Calculated properties

[MACE-MPA-0 (machine-learned potential)] WMo (space group Cmme), -2% biaxial strain in the (010) plane: lowest optical phonon at the zone centre (negative if imaginary) = 116.0 cm⁻¹
[DFT (PBEsol)] Cu2SnGeO6 (space group #146): lowest optical phonon at the zone centre (negative if imaginary) = 127.2 cm⁻¹
[r2SCAN+rVV10] 2H-WS2: lowest optical phonon at the zone centre (negative if imaginary) = 24.88 cm⁻¹
[vdW-DF-C09] wurtzite SiGe, -3% uniaxial strain parallel to [11-20]: lowest optical phonon at the zone centre (negative if imaginary) = 60.41 cm⁻¹
[DFT (PBE)] Ba3CdP2O (space group #123): lowest optical phonon at the zone centre (negative if imaginary) = -118.9 cm⁻¹
[PET-OMAD-S (machine-learned potential)] HfNbB2 (space group #31): lowest optical phonon at the zone centre (negative if imaginary) = 145.9 cm⁻¹
[PET-OMat-S (machine-learned potential)] CaMg2Bi2 (space group #164), +0.5% uniaxial strain parallel to [1-100]: lowest optical phonon at the zone centre (negative if imaginary) = 52.01 cm⁻¹
[DFT (PBEsol)] Mg3SeTe2 (space group P3m1), -0.5% biaxial strain in the (0001) plane: lowest optical phonon at the zone centre (negative if imaginary) = 31.56 cm⁻¹, mean electronic relative permittivity = 5.394, long-wavelength refractive index (mean over directions) = 2.322